At the r2SCAN level, O bound to the N vacancy in tantalum nitride (Ta5N6) [P63/mcm] (O with 5 Ta and 1 N neighbors) (remark: the real crystal is probably full of vacancies, unlike this ideal one) shows a vibrational energy ħω of O in the fixed host (lowest of three modes) of 46 meV, a vibrational energy ħω of O in the fixed host (middle of three modes) of 52 meV and a vibrational energy ħω of O in the fixed host (highest of three modes) of 56 meV.

According to HSE06, an Au-for-Zr substitution (Au_Zr) in baddeleyite (zirconium(IV) oxide) (charge +2, spin 1/2, about C1 symmetry, nucleus: Zr with 7 O at 2.03 to 2.28 Å, 2.17 Å from the atom with the most spin) (remark: the isotropic part is numerically unsure by about 3 MHz; the isotropic part lacks core polarization) has a principal ⁹¹Zr hyperfine value (smallest in size) of 11.1 MHz, a principal ⁹¹Zr hyperfine value (middle in size) of 12.1 MHz and a principal ⁹¹Zr hyperfine value (largest in size) of 12.9 MHz.

At the RPBE//rev-vdW-DF2 level, CHOH adsorbed on Ir(111) precovered with 1.9 hfac per nm² (1.61 nm² cell, hfac: hexafluoroacetylacetonate) (remark: the same calculation in rev-vdW-DF2 missed its lab check on clean surfaces) shows a formation energy (against CH4(g), H2O(g) and H2(g)) of 2.11 eV.

According to PBEsol on HSE06 geometries, the vacancy-N pair (V_O–N_O) in zircon-type ZrSiO4 (charge +2, spin 1/2, about Cs symmetry, nucleus: Zr with 6 O at 2.05 to 2.33 Å and 1 N at 2.23 Å, 2.23 Å from the atom with the most spin) (remark: the isotropic part is numerically unsure by about 3 MHz; the isotropic part lacks core polarization) has an isotropic ⁹¹Zr hyperfine coupling a of 12.6 MHz.

At the r2SCAN+rVV10 level, the reaction F(g) → F(surface) on F-covered 4H-SiC(11-20) (bare starting surface, 11.2 F nm⁻²) (cell area 1.07 nm²) (remark: this method missed its lab check on metals; a rebuilt layer, which a real surface needn't reach) shows a mean reaction energy (from zero up to this coverage) of -5.47 eV.

According to r2SCAN, the vacancy-Mg pair (V_O–Mg_Al) in alpha-aluminum(III) oxide [R-3c] (spin state with total moment 1 μB for defect charge 0 and 0 μB for defect charge -1) (remark: this method missed its lab check) has a transition level above valence band (0/-1) of 3.92 eV and a transition level below conduction band (0/-1) of 3.23 eV.

According to HSE06 on r2SCAN geometries, an H atom (neighbours Ga at 1.59 Å (which has 3 O), Ga at 1.92 Å (4 O); nearest O at 2.36 and 2.48 Å) at an O vacancy holding two H (charge 0; as two H on metals; the missing O was bonded to 2 Ga and 1 Zn; nearest metals Ga at 1.6 Å, Ga at 2.1 Å, Zn at 2.1 Å, Ga at 3.2 Å and In at 3.5 Å) in amorphous In-Ga-Zn-O (In:Ga:Zn = 10:1:1) (remark: such values missed their lab check, which had only other elements; a learned potential made the glass; includes a lasting rearrangement of the glass) has a quadrupole coupling C_Q of ²H of 0.087 MHz and a field-gradient asymmetry η of 0.12.

According to r2SCAN-D4/SMD//B3LYP-D4, the reaction of the F⁻ anion with SiF3–OSi(OH)3 (model compound for SiO2) that cleaves the Si–O linkage in water (extra explicit waters: 2, etchant: 1 M, mechanism: associative) (remark: this method missed its lab check; the change with temperature is unreliable) has a log10 of the Eyring rate per bond in s⁻¹ (80 °C, 1 mol/L of etchant) of 6.9.

At the r2SCAN level, ordered As-for-Ge substitution (1 per 16 Ge sites) in germanium (Ge) [Fd-3m] (Ge15As (F-43m), uncharged cell, pure shear stress on (111) along [11-2], other stresses zero) shows a true shear stress (at 21% shear strain) of 4.59 GPa, a true shear stress (at 24.5% shear strain) of 5.04 GPa, a true shear stress (at 28% shear strain) of 5.32 GPa, a true shear stress (at 31.5% shear strain) of 5.41 GPa, a true shear stress (at 33.2% shear strain) of 5.39 GPa and a true shear stress (at 35% shear strain) of 5.44 GPa.

At the PBEsol ΔSCF on r2SCAN+rVV10 geometries level, a C atom (bonded to 3 H and N; one of 4 alike) of intact adsorbed SiMe2(NMe2)2 on clean Cu2O(111) (surface coverage 0.81 nm⁻²) (remark: not checked against measurements; another termination may be more stable; the surface is metastable, as it has a lower form) shows a core-level C 1s binding-energy shift (relative to C bonded to 3 H and N in gaseous SiMe2(NMe2)2) of -0.24 eV.

According to HSE06, arsenic vacancy near the HfO2/GaAs(110) interface (0.9 Å deep in GaAs, measured from interface 1 (upper (110) face of GaAs against HfO2), 3 Ga + 1 Hf neighbours) (remark: one site in one model) has a net spin moment (charge state +2) of 1 μB, a shortest distance across the vacancy, Ga-Hf (charge state +2) of 3.20 Å and a largest Hirshfeld spin of one atom, on Ga (charge state +2) of 0.44 μB.

According to PBE0-D3(BJ)/SMD//B3LYP-D4, the wet-etch step in which aqueous H2O2 breaks the Al-O bond of the Al2O3 cluster model AlCl2(H2O)-OAl(OH)2(H2O) while keeping its own O-O bond (pathway with the entering group first bound to the metal, at 1 M etchant with 3 more explicit waters) (remark: this method missed its lab check; includes the metal's uptake of water; the metal may hold too few waters; forms with a further bridge, which can be much lower, were left out) has a Gibbs energy of the reactant complex relative to the separated reactants (25 °C) of -24.5 kJ/mol, a Gibbs energy of the first transition state relative to the separated reactants (Al-O forms and H transfer, 25 °C) of 22.3 kJ/mol, a Gibbs energy of the intermediate relative to the separated reactants (with the bond whole and a new group other than water on the metal, 25 °C) of -13.9 kJ/mol, a Gibbs energy of the second transition state relative to the separated reactants (Al-O breaks, 25 °C) of 35.1 kJ/mol and a Gibbs energy of the product complex relative to the separated reactants (25 °C) of 4.1 kJ/mol.

At the r2SCAN level, Zn migration by the interstitial mechanism in zinc-blende GaP [F-43m] (path: the lowest for long-range travel, charge 0) (remark: a rival form or path lies close; not checked against measurements) shows a migration volume (positive if pressure raises the barrier) of -1.0 Å³, a slope of the migration barrier with tensile biaxial strain in the (001) plane (minimum over orientations) of -22 meV/%, a slope of the migration barrier with tensile biaxial strain in the (001) plane (maximum over orientations) of 63 meV/%, a slope of the migration barrier with tensile strain under uniaxial stress along [110] (minimum over orientations) of -13 meV/% and a slope of the migration barrier with tensile strain under uniaxial stress along [110] (maximum over orientations) of 52 meV/%.

At the ωB97X-D3(BJ) level, the NbH3Cl2···AlH2Cl product complex formed by gas-phase ligand exchange between NbH2Cl3 and AlH3 (spin singlet) shows an entropy at 298 K and 1 bar relative to the separated reactants of -166.5 J/(mol K), a Nb-Al distance (additional bond between the two reactants) of 2.78 Å, a Nb-Al Mayer bond order (additional bond between the two reactants) of 0.27, a Nb-H distance (additional bond between the two reactants) of 1.92 Å, a Nb-H Mayer bond order (additional bond between the two reactants) of 0.43 and a Cl-Al distance (additional bond between the two reactants) of 2.20 Å.

At the RPBE//rev-vdW-DF2 level, CHOH(ads) → HCO(ads) + H(ads) on HfSi(210) (Si termination, b < c < a setting) (remark: not checked against measurements) shows a reaction energy (each species adsorbed separately) of -0.45 eV.

At the binary-encounter-Bethe (BEB) theory on G0W0 levels//ωB97X-D3(BJ) level, gaseous SiH3(NEt2) (name: (diethylamino)silane) (remark: not checked against measurements) shows a total electron-impact ionization cross section at 10 eV of 0.215 Å², a total electron-impact ionization cross section at 12 eV of 0.540 Å², a total electron-impact ionization cross section at 15 eV of 2.40 Å², a total electron-impact ionization cross section at 20 eV of 6.71 Å², a total electron-impact ionization cross section at 30 eV of 12.9 Å² and a total electron-impact ionization cross section at 50 eV of 17.7 Å².

According to ωB97M(2) with measured sublimation enthalpies, the reaction Co(tmeda)Cl2(g) + HCHO(g) → Co(s) + CH3N(CH3)CHCHN(CH3)CH3(g) + CO(g) + H2(g) + 2 HCl(g) (tmeda: tetramethylethylenediamine) (remark: the same calculation in ωB97M-V missed its lab check) has a reaction enthalpy at 298 K of 2.61 eV.

At the HSE06 level, N_i point defect near the interface of a-Al2O3 on a-InGaZn4O7 (interface 1, 1.7 Å into a-InGaZn4O7, charge +3: bonded to 1 Al + 2 O, charge -1: bonded to 1 O + 3 Zn) (remark: one site in one model; shallow levels aren't counted; a more oxidized form may be more stable; its depth differs with its charge) shows a stable charge with the Fermi level at the VBM of amorphous InGaZn4O7 of 3 e and a stable charge with the Fermi level at the CBM of amorphous InGaZn4O7 of 2 e.

According to RPBE//rev-vdW-DF2, Hf(NH3)Br* → Hf(NH2)Br* + H* on Hf/N-terminated HfN(100) (remark: this method puts whole depositions too far uphill) has a reaction energy (each species adsorbed separately) of -1.58 eV.

At the HISS level, the H-Mg pair (H_i–Mg_Hf) in ordered Hf0.5Zr0.5O2 [Pc] (spin-polarized, total moment 1 μB at charge state 0 and 0 μB at charge state -1, not the lowest-energy structure but a metastable one at charge state 0) (remark: one charge is never the lowest (negative U); the carrier changes its orbital on the way; such barriers missed their lab check, and real ones can be far lower) shows a classical capture barrier from the configuration-coordinate curves (electron capture at charge 0) of 1.91 eV and a Marcus capture barrier (electron capture at charge 0) of 2.24 eV.

At the rev-vdW-DF2 level, adsorbed HCOO on chd-precovered (1.2 nm⁻²) Ru(10-15) (1.69 nm² cell, chd: 1,3-cyclohexadiene) (remark: this method missed its lab check on clean surfaces) shows a formation energy (against H2O(g), CH4(g) and H2(g)) of 0.21 eV.

According to ωB97X-D3(BJ), gas-phase HF activation by RhCl(CO) through oxidative addition to yield RhHClF(CO) has an activation entropy at 298 K and 1 bar (from separated reactants, triplet path) of -103.7 J/(mol K) and a zero-point contribution to the activation enthalpy (from separated reactants, triplet path) of -5.3 kJ/mol.

According to PBEsol, P randomly substituted for Al in ruthenium monoaluminide (RuAl) [Pm-3m] (2.8 defects per 100 lattice sites, i.e. 6% of the Al sublattice) has a density of 8.12 g/cm³ and a volume change from the perfect crystal with as many sites (uncertain by 0.5 points or more) of -0.5 %.

At the HSE06 on r2SCAN geometries level, an O atom (bonded to 2 Ga and 1 Zn; 3.99 Å from the defect) at interstitial H (charge -1; as H on metal; nearest metals Zn at 1.6 Å, Ga at 1.9 Å, Ga at 2.7 Å, Zn at 2.7 Å and Zn at 3.6 Å) in amorphous In-Ga-Zn-O (In:Ga:Zn = 1:3:2) (remark: such values missed their lab check; a learned potential made the glass; usually not the lowest form at this charge) shows a quadrupole coupling C_Q of ¹⁷O of 5.88 MHz.